Q: What does transition-state theory on optB88-vdW//r2SCAN+rVV10 give for H2 adsorbed on a full inhibitor layer of acetic acid (bound by AcOH + OH* → C2H3O2* + H2O; 0.7 per nm²) on methylated amorphous SiO2 (a model of SiOCH), with 2.8 Si-CH3 and 1.4 OH per nm² (1.45 nm² cell) (remark: r2SCAN+rVV10 missed its lab check on layers' densities and losses; one patch of a glass that a learned potential made; the slab may have a lower form)?
A: The Arrhenius activation energy of molecular desorption (250 °C) is 0.02 eV, the log10 of the rate constant of molecular desorption in s⁻¹ (150 °C) is 12.2, the log10 of the rate constant of molecular desorption in s⁻¹ (250 °C) is 12.3, the log10 of the rate constant of molecular desorption in s⁻¹ (350 °C) is 12.3 and the log10 of the rate constant of molecular desorption in s⁻¹ (450 °C) is 12.3.